Simulation summary

1. ZnSe [F-43m], Cl migration by the interstitial mechanism, zinc-blende, charge -1: DFT-r2SCAN migration barrier in all three dimensions 0.90 eV
2. trigonal LaCoTeO6 [P312, trigonal], migration of the lanthanum vacancy, ion charge: 3, path: the easiest: r2SCAN+U on a learned potential's paths E_m 2.56 eV
3. diamond-cubic C [Fd-3m, cubic], tellurium–vacancy pair moving on the carbon sublattice, neutral: DFT-r2SCAN (remark: r2SCAN's barrier changed by -0.51 eV from the smaller supercell to the larger, so it may not be converged in the cell's size) migration barrier in all three dimensions 10.74 eV
4. GeO2, Cl migration by the interstitial mechanism, α-quartz, charge -1: RPA+ on HSE06's orbitals (remark: this method missed its lab check) migration barrier along [0 0 1] 0.16 eV
5. LiTaO3 [R3c], N migration by the interstitial mechanism, rhombohedral, charge +3: DFT-HSE06 2D migration barrier in the (0 0 1) plane 0.95 eV
6. zinc-blende InP, migration of the vanadium interstitial, +3 charge state, unpaired electrons: 2: CCSD(T) embedded in RPA+ (remark: The program warned of excitonic_instability at the lowest form or on the highest hop, so an electronic state may not be the lowest) migration energy for three-dimensional diffusion 1.33 eV
7. hcp Co [P63/mmc, hexagonal], migration of the helium interstitial: DFT-r2SCAN (remark: In r2SCAN this host's supercell distorts by itself, as its close-packed layers shift by about 0.02 Å into pairs, which gains about 0.3 eV) migration barrier in all three dimensions 0.20 eV
8. ordered zinc-blende Si0.5Ge0.5, migration of the phosphorus interstitial, -1 charge state: RPA+ on HSE06's orbitals migration energy for three-dimensional diffusion 0.64 eV
9. zinc-blende ZnTe, migration of the lithium interstitial, +1 charge state: DFT-r2SCAN (remark: this method missed its lab check) migration energy for three-dimensional diffusion 0.35 eV
10. bixbyite Sc2O3, migration of the iron interstitial, +1 charge state, unpaired electrons: 3: RPA+ on HSE06's orbitals (remark: this method missed its lab check) migration energy for three-dimensional diffusion 1.33 eV
11. orthorhombic RuAl2 [Fddd, orthorhombic], migration of the aluminum interstitial, path: the easiest: HSE06 on a learned potential's paths (remark: In the semilocal functional, the barrier in all three directions came out 0.06 eV below that of the easiest path, which can't be so. The two calculations differ in their size corrections or in the hops that they took to DFT, and both are that unsure. HSE06's barrier rests on the same search, and may be as unsure) E_m 0.68 eV
12. cubic ordered Hg0.25Cd0.75Te [P-43m, cubic], migration of the cadmium interstitial, ion charge: 2, path: the easiest: HSE06 on a learned potential's paths E_m 0.65 eV
13. wurtzite GaN [P63mc, hexagonal], yttrium–vacancy pair moving on the gallium sublattice, -3 charge state: DFT-r2SCAN 2D migration barrier in the (0 0 1) plane 2.50 eV, maximum E_saddle among steps that move the dopant 0.33 eV, upper limit of the migration energy for three-dimensional diffusion 2.63 eV
14. corundum Al2O3, migration of the sulfur interstitial, -2 charge state: RPA+ on HSE06's orbitals (remark: this method missed its lab check) migration energy for three-dimensional diffusion 2.36 eV
15. InGaAs2, Zn migration by the interstitial mechanism, ordered zinc-blende, charge +2: DFT-HSE06 migration energy barrier E_m within the (0 0 1) plane 0.72 eV
16. bulk 2H-MoS2 [P63/mmc, hexagonal], migration of the nitrogen interstitial, -1 charge state: DFT-r2SCAN 2D migration barrier in the (0 0 1) plane 2.30 eV, upper limit of the migration energy for three-dimensional diffusion 3.13 eV
17. zinc-blende ZnS, migration of the calcium interstitial, +2 charge state: DFT-r2SCAN (remark: this method missed its lab check) migration energy for three-dimensional diffusion 0.80 eV
18. wurtzite ZnO [P63mc, hexagonal], migration of the molybdenum interstitial, +4 charge state, unpaired electrons: 2: DFT-HSE06 (remark: In r2SCAN a form with the displaced host atom further from the guest, or the host further rearranged, lies up to 0.8 eV below the lowest compact form) 2D migration barrier in the (0 0 1) plane 1.13 eV
19. fcc Ag [Fm-3m, cubic], zinc–vacancy pair moving on the silver sublattice: DFT-r2SCAN migration barrier in all three dimensions 0.50 eV, maximum E_saddle among steps that move the dopant 0.37 eV, Q_d 1.32 eV, E_form(vacancy) 0.86 eV, E_bind of the vacancy-impurity complex (attractive if > 0) 0.04 eV; vs measured: Ag (fcc, Fm-3m): activation energy of diffusion = 1.8 eV (for Zn)
20. tetragonal SnO [P4/nmm, tetragonal], carbon–vacancy pair moving on the oxygen sublattice, neutral: DFT-r2SCAN 2D migration barrier in the (0 0 1) plane 1.08 eV, maximum E_saddle among steps that move the dopant 1.06 eV
21. diamond-cubic Si [Fd-3m, cubic], carbon–vacancy pair moving on the silicon sublattice, neutral, unpaired electrons: 2: DFT-r2SCAN (remark: If the spin changes on the way, to 0 unpaired electrons, the barrier in r2SCAN could be as low as 2.46 eV; If the spin changes on the way, to 0 unpaired electrons, the barrier in HSE06 could be as low as 2.37 eV) migration barrier in all three dimensions 2.60 eV
22. polar orthorhombic HfO2 [Pca21, orthorhombic], migration of the manganese interstitial, +3 charge state, unpaired electrons: 4: DFT-r2SCAN (remark: r2SCAN's barrier changed by +0.44 eV from the smaller supercell to the larger, so it may not be converged in the cell's size) migration barrier along [0 0 1] 2.31 eV, two-dimensional migration barrier ΔE_m in the (0 1 0) plane (upper limit) 2.60 eV, upper limit of the migration energy for three-dimensional diffusion 3.08 eV
23. bulk 2H-WS2 [P63/mmc, hexagonal], migration of the chromium interstitial, +1 charge state, unpaired electrons: 5: DFT-HSE06 2D migration barrier in the (0 0 1) plane 0.56 eV
24. rutile TiO2, migration of the oxygen vacancy, +2 charge state: CCSD(T) embedded in RPA+ (remark: not checked against measurements) migration barrier for the second-shortest hop (2.78 Å) 1.28 eV